Task: estimate the vdW-DF2 result for ordered In0.5Ga0.5Cl3 (C2, no. 5).
Answer: incompressibility 19 GPa

Q: What does GGA-PBEsol give for BeZn2SeTe2 (P3m1, no. 156)?
A: The E_form is -0.46 eV/atom.

Task: estimate the mBEEF result for Ba2AlNbO6 (Fm-3m, no. 225) (-1% (111) biaxial strain) (remark: doubtful: the result may have an error that comes from the set-up or the analysis).
Answer: reciprocal of the direction-averaged inverse hole effective mass 1.309 mₑ

Q: What does GGA-PBEsol give for Ca3Mg2Li2P4 (P-3m1, no. 164)?
A: The V/N is 19.8 Å^3/atom.

Task: estimate the GGA-PBEsol result for Nb7C2N5 (Immm, no. 71) ((010) in-plane biaxial strain of +2%, no out-of-plane cell relaxation).
Answer: theoretical energy gap 0.00 eV

Q: What does GGA-PBEsol give for K3OsS4 (I4/mmm, no. 139) (in the Rb3OsS4 lattice)?
A: The D(E) averaged from about 0.2 eV below to about 0.2 eV above E_F is 0.728 states/eV per atom, the DOS spin polarization near E_F is 38.48 % and the largest local spin magnetic moment μ_spin is 0.563 Bohr magnetons.

Q: What does r2SCAN-L give for ordered Zr0.75Ti0.25S2 (P-43m, no. 215)?
A: The V/N is 20.1 Å^3/atom.

Q: What does HSE give for Sn2Si4GeC (Pm) (at 1.5 GPa)?
A: The D(E) averaged from about 0.2 eV below to about 0.2 eV above E_F is 0.036 states/eV per atom.